Computed values

At the SevenNet-0 (machine-learned potential) level, calcium zinc fluoride (CaZnF4) (P4/mmm, tetragonal) shows an excess enthalpy over a mechanical mixture of Fm-3m CaF2 and Fm-3m ZnF2 of 32.47 meV per atom.